DFT results

* one F atom on free-standing monolayer h-BN with a four-atom hole (one N and its three neighbours) whose 6 rim atoms each carry one H, where it lands: r²SCAN+rVV10 calculated occupied–unoccupied gap at the Brillouin-zone centre (74-atom periodic sheet) 0.39 eV
* single N2 molecule on free-standing 1H-MoS2 monolayer with a nearest top-bottom pair of S vacancies, in its physisorption well: HSE06-D3(BJ) on r²SCAN+rVV10 geometries (remark: the molecule can also react with the sheet) calculated occupied–unoccupied gap at the Brillouin-zone centre (79-atom periodic sheet) 1.69 eV
* one H2 molecule on free-standing monolayer 1H-WS2 with a vacancy of one W and three of its S neighbours (cut from the upper face), dissociated and chemisorbed: HSE06-D3(BJ) on r²SCAN+rVV10 geometries (remark: the defect has reconstructed, with an atom moved to another site; one such state, which may not be the lowest) calculated occupied–unoccupied gap at the Brillouin-zone centre (77-atom periodic sheet) 0.89 eV
* one Cl atom on free-standing monolayer h-BN, Stone–Wales defected, the relaxed defect's two sides differ, and one is called the upper, where it lands from above: r²SCAN+rVV10 (remark: bonds of the sheet break open; new bonds form within the sheet; the atom heals the defect) calculated occupied–unoccupied gap at the Brillouin-zone centre (72-atom periodic sheet) 0.87 eV
* one NH3 molecule on free-standing monolayer h-BN with a 13-atom hole (the three rings about one B) whose 9 rim atoms each carry one H, at the transition state for passing through: r²SCAN+rVV10 calculated occupied–unoccupied gap at the Brillouin-zone centre (92-atom periodic sheet) 4.85 eV
* one Ne atom on free-standing monolayer 1H-MoS2 with a vacancy of one Mo and three of its S neighbours (cut from the upper face), in its physisorption well on the way out below: r²SCAN+rVV10 (remark: the defect has reconstructed, with an atom moved to another site) calculated occupied–unoccupied gap at the Brillouin-zone centre (77-atom periodic sheet) 0.99 eV